DFT results

According to r2SCAN with semicore states, an O atom (bonded to 3 Ga at 1.88 to 1.93 Å) in amorphous In-Ga oxide (In:Ga = 1:2) (defect-free, quenched sample 6) (remark: such values missed their lab check; a learned potential made the glass) has an oxygen-17 quadrupolar coupling C_Q of 6.18 MHz.

At the HSE06 on r2SCAN geometries level, an O atom (bonded to 2 Ga and 1 Zn; 3.68 Å from the defect) at interstitial H (charge -1; as H on metal; nearest metals Zn at 1.6 Å, Ga at 1.9 Å, Ga at 2.9 Å, Ga at 2.9 Å and Ga at 3.0 Å) in amorphous gallium-zinc oxide (2:1 Ga:Zn) (remark: such values missed their lab check; a learned potential made the glass; usually not the lowest form at this charge) shows an oxygen-17 quadrupolar coupling C_Q of 5.03 MHz.

According to r2SCAN, an O atom (of a hydroxyl; neighbours Ga at 1.90 Å (which has 5 O), In at 2.08 Å (5 O); H at 0.966 Å; 0.97 Å from the defect) at interstitial H (charge +1; as a hydroxyl; nearest metals In at 2.5 Å, Ga at 2.5 Å, Ga at 2.7 Å, Ga at 3.1 Å and Ga at 3.1 Å) in amorphous indium-gallium oxide (1:1 In:Ga) (remark: such values missed their lab check; a learned potential made the glass; includes a lasting rearrangement of the glass; the sign means little, as η is near 1) has an oxygen-17 quadrupolar coupling C_Q of -6.88 MHz and a quadrupolar asymmetry parameter ηQ of 0.87.

According to r2SCAN, an O atom (bonded to 3 In and 1 Ga; 3.30 Å from the defect) at an O vacancy (charge 0; the missing O was bonded to 1 Ga and 3 Zn; nearest metals Zn at 1.6 Å, Ga at 1.7 Å, Zn at 2.3 Å, Zn at 2.5 Å and In at 3.2 Å) in non-crystalline In–Ga–Zn oxide with [In]:[Ga]:[Zn] = 3:2:1 (remark: such values missed their lab check; a learned potential made the glass) has an oxygen-17 quadrupolar coupling C_Q of 2.63 MHz and a quadrupolar asymmetry parameter ηQ of 0.52.

According to HSE06 on r2SCAN geometries, an O atom (bonded to 3 Ga; 1.81 Å from the defect) at an O vacancy (charge +2; the missing O was bonded to 3 Ga; nearest metals Ga at 2.2 Å, Ga at 2.4 Å, Ga at 2.5 Å, Ga at 2.5 Å and Ga at 2.8 Å) in amorphous Ga-Zn oxide (Ga:Zn = 5:1) (remark: such values missed their lab check; a learned potential made the glass; includes a lasting rearrangement of the glass) has an oxygen-17 quadrupolar coupling C_Q of 3.35 MHz.

According to LAK on r2SCAN geometries, an O atom (bonded to 3 In and 1 Zn at 1.90 to 2.40 Å) in amorphous indium-zinc oxide (2:1 In:Zn) (quenched sample no. 7, free of defects) (remark: such values missed their lab check; a learned potential made the glass) has an oxygen-17 quadrupolar coupling C_Q of 0.83 MHz.

At the LAK on r2SCAN geometries level, an O atom (bonded to 2 Ga and 1 Zn; 3.20 Å from the defect) at an O vacancy (charge 0; the missing O was bonded to 1 Ga and 3 Zn; nearest metals Zn at 1.6 Å, Zn at 1.6 Å, Zn at 1.9 Å, Ga at 2.2 Å and Ga at 3.2 Å) in amorphous gallium-zinc oxide (1:1 Ga:Zn) (remark: such values missed their lab check; a learned potential made the glass) shows an oxygen-17 quadrupolar coupling C_Q of 5.16 MHz.

At the r2SCAN level, an O atom (bonded to 1 In, 1 Ga and 1 Zn; 2.78 Å from the defect) at an O vacancy with one H 3.4 Å away (charge -1; as H on metal; the missing O was bonded to 3 In and 1 Ga; the metals nearest to the vacant site are Ga at 1.5 Å, Zn at 1.9 Å, Ga at 2.2 Å, Zn at 3.2 Å and Ga at 3.3 Å) in InGaZnO4 with an amorphous structure (remark: such values missed their lab check; a learned potential made the glass; metals trap two of the electrons, and in HSE06 such forms are almost never as stable as charge +1) shows an oxygen-17 quadrupolar coupling C_Q of 5.24 MHz and a quadrupolar asymmetry parameter ηQ of 0.28.

According to HSE06 on r2SCAN geometries, an O atom (neighbours Zn at 1.99 Å (which has 4 O), Zn at 2.00 Å (4 O), Zn at 2.06 Å (4 O), In at 2.20 Å (4 O); 2.74 Å from the defect) at an O vacancy (charge +2; the missing O was bonded to 1 In and 3 Zn; nearest metals Zn at 2.3 Å, Zn at 2.3 Å, Zn at 2.5 Å, In at 2.5 Å and Zn at 3.1 Å) in amorphous indium-zinc oxide (1:3 In:Zn) (remark: such values missed their lab check; a learned potential made the glass; includes a lasting rearrangement of the glass) has an oxygen-17 quadrupolar coupling C_Q of 4.20 MHz and a quadrupolar asymmetry parameter ηQ of 0.42.

At the HSE06 on r2SCAN geometries level, an O atom (bonded to 2 Ga and 1 Zn; 3.10 Å from the defect) at an O vacancy (charge 0; the missing O was bonded to 1 In, 1 Ga and 1 Zn; nearest metals Ga at 1.5 Å, In at 1.6 Å, Zn at 2.2 Å, Ga at 3.3 Å and Ga at 3.6 Å) in non-crystalline In–Ga–Zn oxide with [In]:[Ga]:[Zn] = 1:4:1 (remark: such values missed their lab check; a learned potential made the glass) shows an oxygen-17 quadrupolar coupling C_Q of 6.25 MHz.

According to LAK on r2SCAN geometries, an O atom (bonded to 2 Ga and 2 Zn; 3.03 Å from the defect) at an O vacancy (charge 0; the missing O was bonded to 2 Ga and 2 Zn; nearest metals Ga at 1.5 Å, Zn at 1.6 Å, Zn at 2.3 Å, Ga at 2.7 Å and Ga at 3.5 Å) in non-crystalline In–Ga–Zn oxide with [In]:[Ga]:[Zn] = 1:3:6 (remark: such values missed their lab check; a learned potential made the glass) has an oxygen-17 quadrupolar coupling C_Q of -2.34 MHz.

According to r2SCAN, an O atom (bonded to 3 Ga; 2.50 Å from the defect) at an O vacancy (charge 0; the missing O was bonded to 4 Ga; nearest metals Ga at 1.9 Å, Ga at 1.9 Å, Ga at 2.4 Å, Ga at 2.8 Å and Ga at 3.1 Å) in amorphous indium-gallium oxide (1:5 In:Ga) (remark: such values missed their lab check; a learned potential made the glass; includes a lasting rearrangement of the glass) has an oxygen-17 quadrupolar coupling C_Q of 5.24 MHz and a quadrupolar asymmetry parameter ηQ of 0.08.

At the r2SCAN level, an O atom (bonded to 3 In and 1 Ga; 2.66 Å from the defect) at an O vacancy (charge +2; the missing O was bonded to 2 In and 2 Ga; nearest metals Ga at 2.4 Å, In at 2.5 Å, Ga at 2.6 Å, In at 2.9 Å and In at 3.6 Å) in non-crystalline In–Ga–Zn oxide with [In]:[Ga]:[Zn] = 2:3:1 (remark: such values missed their lab check; a learned potential made the glass) shows an oxygen-17 quadrupolar coupling C_Q of -1.78 MHz and a quadrupolar asymmetry parameter ηQ of 0.44.

According to HSE06 on r2SCAN geometries, an O atom (bonded to 1 In and 3 Zn; 3.04 Å from the defect) at an O vacancy holding one H (charge -1; as H on metal; the missing O was bonded to 1 In and 3 Zn; nearest metals Zn at 2.2 Å, Zn at 2.2 Å, Zn at 2.2 Å, In at 2.3 Å and Zn at 2.7 Å) in amorphous indium-zinc oxide (1:1 In:Zn) (remark: such values missed their lab check; a learned potential made the glass; it may ionize in a larger cell; metals trap two of the electrons, and in HSE06 such forms are almost never as stable as charge +1) has an oxygen-17 quadrupolar coupling C_Q of -2.02 MHz.

At the HSE06 on r2SCAN geometries level, an O atom (bonded to 3 In; 3.12 Å from the defect) at an O vacancy holding two H (charge 0; as two H on metals; the missing O was bonded to 2 In, 1 Ga and 1 Zn; nearest metals Zn at 2.1 Å, In at 2.2 Å, Ga at 2.3 Å, In at 2.4 Å and In at 3.3 Å) in amorphous In-Ga-Zn oxide (In:Ga:Zn = 1:2:1) (remark: such values missed their lab check; a learned potential made the glass) shows an oxygen-17 quadrupolar coupling C_Q of 4.93 MHz.

According to r2SCAN, an O atom (bonded to 4 Zn; 3.03 Å from the defect) at interstitial H (charge +1; as a hydroxyl; nearest metals Ga at 2.4 Å, In at 2.5 Å, Zn at 2.6 Å, Zn at 2.7 Å and In at 3.2 Å) in non-crystalline In–Ga–Zn oxide with [In]:[Ga]:[Zn] = 2:1:3 (remark: such values missed their lab check; a learned potential made the glass; includes a lasting rearrangement of the glass) has an oxygen-17 quadrupolar coupling C_Q of 1.72 MHz and a quadrupolar asymmetry parameter ηQ of 0.87.

At the r2SCAN level, an O atom (bonded to 4 Zn; 3.63 Å from the defect) at an O vacancy (charge +2; the missing O was bonded to 1 Ga and 3 Zn; nearest metals Zn at 2.5 Å, Zn at 2.7 Å, Zn at 2.8 Å, Zn at 2.9 Å and Ga at 3.0 Å) in amorphous Ga-Zn oxide (Ga:Zn = 1:2) (remark: such values missed their lab check; a learned potential made the glass; includes a lasting rearrangement of the glass) shows an oxygen-17 quadrupolar coupling C_Q of 1.66 MHz and a quadrupolar asymmetry parameter ηQ of 0.63.

According to LAK on r2SCAN geometries, an O atom (bonded to 3 In and 1 Zn; 3.44 Å from the defect) at an O vacancy holding two H (charge +2; as one H on metal and a hydroxyl; the missing O was bonded to 3 In; nearest metals In at 2.1 Å, In at 2.1 Å, In at 2.2 Å, In at 3.0 Å and In at 3.5 Å) in non-crystalline In–Ga–Zn oxide with [In]:[Ga]:[Zn] = 4:1:1 (remark: such values missed their lab check; a learned potential made the glass; the structure isn't a minimum in HSE06) has an oxygen-17 quadrupolar coupling C_Q of -2.83 MHz.

At the r2SCAN level, an O atom (of a hydroxyl; neighbours In at 2.23 Å (which has 5 O), In at 2.27 Å (6 O), In at 2.42 Å (6 O); H at 0.993 Å; 0.99 Å from the defect) at interstitial H (charge -1; as a hydroxyl; nearest metals In at 2.6 Å, In at 2.7 Å, In at 2.7 Å, In at 2.8 Å and In at 2.9 Å) in amorphous In2O3 (remark: such values missed their lab check; a learned potential made the glass; it may ionize in a larger cell; metals trap two of the electrons, and in HSE06 such forms are almost never as stable as charge +1; includes a lasting rearrangement of the glass) shows an oxygen-17 quadrupolar coupling C_Q of -3.80 MHz and a quadrupolar asymmetry parameter ηQ of 0.08.

According to HSE06 on r2SCAN geometries, an O atom (bonded to 2 In and 1 Ga; 2.99 Å from the defect) at an O vacancy holding one H (charge -1; as H on metal; the missing O was bonded to 3 In and 1 Ga; nearest metals In at 2.1 Å, In at 2.2 Å, Ga at 2.5 Å, In at 2.7 Å and In at 3.6 Å) in amorphous indium-gallium oxide (3:1 In:Ga) (remark: such values missed their lab check; a learned potential made the glass; it may ionize in a larger cell; metals trap two of the electrons, and in HSE06 such forms are almost never as stable as charge +1) has an oxygen-17 quadrupolar coupling C_Q of 5.93 MHz.

At the r2SCAN level, an O atom (bonded to 3 In and 1 Zn; 3.24 Å from the defect) at interstitial H (charge +1; as a hydroxyl; nearest metals Zn at 2.4 Å, In at 2.5 Å, Zn at 2.7 Å, In at 2.8 Å and Ga at 2.8 Å) in non-crystalline In–Ga–Zn oxide with [In]:[Ga]:[Zn] = 3:1:2 (remark: such values missed their lab check; a learned potential made the glass) shows an oxygen-17 quadrupolar coupling C_Q of -1.55 MHz and a quadrupolar asymmetry parameter ηQ of 0.65.

At the LAK on r2SCAN geometries level, an O atom (bonded to 1 In and 3 Zn; 2.90 Å from the defect) at interstitial H (charge -1; as H on metal; nearest metals Zn at 1.8 Å, In at 2.0 Å, In at 2.1 Å, Zn at 2.9 Å and Zn at 2.9 Å) in amorphous indium-zinc oxide (1:2 In:Zn) (remark: such values missed their lab check; a learned potential made the glass; usually not the lowest form at this charge; includes a lasting rearrangement of the glass; the sign means little, as η is near 1) shows an oxygen-17 quadrupolar coupling C_Q of 1.90 MHz.

According to LAK on r2SCAN geometries, an O atom (bonded to 2 In and 1 Ga; to 3 In and 1 Ga without the defect; 1.81 Å from the defect) at interstitial H (charge -1; as a hydroxyl; nearest metals In at 2.4 Å, In at 2.5 Å, In at 2.5 Å, In at 2.9 Å and Ga at 3.2 Å) in amorphous indium-gallium oxide (2:1 In:Ga) (remark: such values missed their lab check; a learned potential made the glass; it may ionize in a larger cell; metals trap two of the electrons, and in HSE06 such forms are almost never as stable as charge +1; includes a lasting rearrangement of the glass) has an oxygen-17 quadrupolar coupling C_Q of 3.91 MHz.

According to r2SCAN with semicore states, an O atom (bonded to 4 In at 2.07 to 2.23 Å) in amorphous indium-zinc oxide (5:1 In:Zn) (quenched sample no. 4, free of defects) (remark: such values missed their lab check; a learned potential made the glass) has an oxygen-17 quadrupolar coupling C_Q of -2.99 MHz.

At the HSE06 on r2SCAN geometries level, an O atom (bonded to 3 In and 1 Zn; 2.99 Å from the defect) at interstitial H (charge -1; as H on metal; nearest metals In at 1.8 Å, Zn at 1.9 Å, Ga at 2.7 Å, Zn at 2.8 Å and In at 3.6 Å) in non-crystalline In–Ga–Zn oxide with [In]:[Ga]:[Zn] = 2:1:2 (remark: such values missed their lab check; a learned potential made the glass; usually not the lowest form at this charge; includes a lasting rearrangement of the glass) shows an oxygen-17 quadrupolar coupling C_Q of 4.65 MHz.

At the r2SCAN level, an O atom (bonded to 2 In and 1 Ga; 2.81 Å from the defect) at an O vacancy (charge +2; the missing O was bonded to 1 In, 1 Ga and 2 Zn; nearest metals Ga at 2.0 Å, Zn at 2.1 Å, Zn at 2.5 Å, In at 2.7 Å and Ga at 3.5 Å) in non-crystalline In–Ga–Zn oxide with [In]:[Ga]:[Zn] = 1:3:2 (remark: such values missed their lab check; a learned potential made the glass; includes a lasting rearrangement of the glass) shows an oxygen-17 quadrupolar coupling C_Q of 4.12 MHz and a quadrupolar asymmetry parameter ηQ of 0.68.

According to HSE06 on r2SCAN geometries, an O atom (bonded to 4 In; 3.37 Å from the defect) at an O vacancy with one H 3.2 Å away (charge -1; as H on metal; the missing O was bonded to 1 In, 1 Ga and 1 Zn; the metals nearest to the vacant site are In at 1.7 Å, In at 2.0 Å, In at 2.3 Å, Zn at 2.3 Å and Zn at 3.7 Å) in non-crystalline In–Ga–Zn oxide with [In]:[Ga]:[Zn] = 5:1:6 (remark: such values missed their lab check; a learned potential made the glass; the structure isn't a minimum in HSE06; metals trap two of the electrons, and in HSE06 such forms are almost never as stable as charge +1) has an oxygen-17 quadrupolar coupling C_Q of 2.21 MHz.